First-principles data

When tellurium replacing sulfur in WNbSSe3 (Pmn2_1, No. 31) (1 in 4) is calculated with rVV10, the electronic density of states near the Fermi level (within about 0.4 eV) is 0.492 states/eV per atom.
We ran r²SCAN on a (010)-oriented slab of CuPt6Co5 (about 11 Å thick ({110} on the underlying tetragonal axes)) and found that its electronic density of states near the Fermi level (within about 0.2 eV) is 0.779 states/eV per atom, its electron spin polarization in an energy window around EF is -57.68 % and its highest spin moment of any atom is 2.274 μB.
When Re substituting for Si in orthorhombic BeSiN2 (Pna21) (1 in 8) is calculated with r²SCAN (remark: doubtful: two programs disagree under PBEsol), the substitutional energy is 6.7 eV.
As measured, FeSO4 (Cmcm) has an ordered moment of 4.1 μB (CrVO4 type, for Fe). We ran HSE on alpha-FeSO4 and found that its computed largest gap near EF is 3.743 eV, its computed HOMO-LUMO gap is 3.743 eV and its highest spin moment of any atom is 3.582 μB.
When the (110) surface plane of NiHf2C (Cmcm, No. 63) (6.5 Å film) is calculated with HISS (remark: doubtful: it includes the strain energy of another functional's geometry), the γ_surf is 2.8 J m⁻².
When the (10-10) surface plane of IrSc6As2 (P-62m, No. 189) (6.3 Å film) is calculated with LDA, the work function is 2.7 eV.
We ran GGA-PBEsol on the (001) surface plane of WTi3 (Cmcm, No. 63) (6.6 Å film) and found that its γ_surf is 2.2 J m⁻².
We ran HSEsol on the (110) surface plane of WFe5Si4 (P4/mmm, No. 123) (5.8 Å film) and found that its computed bandgap is 0.0 eV.
We ran GGA-PBEsol on a (100)-oriented slab of Al8Ru (about 13 Å thick ({110} on the underlying cubic axes), with Co for the outermost Al) and found that its electronic density of states near the Fermi level (within about 0.2 eV) is 0.779 states/eV per atom, its electron spin polarization in an energy window around EF is -11.54 % and its highest spin moment of any atom is 0.700 μB.
When the (101) surface plane of Mg4Ca3 (I4/mmm, No. 139) (7.4 Å film) is calculated with GGA-PBEsol, the work function is 3.1 eV.
We ran HSE on NiZrMg (P-62m, No. 189) and found that its E_f is -0.2 eV atom⁻¹.
We ran MACE-MPA-0+D3(BJ) (machine-learned potential) on tellurium replacing sulfur (site 2 of 3) in TiS3 (P2_1/m, No. 11) (1 in 24) (remark: doubtful) and found that its substitutional energy is 0.9 eV.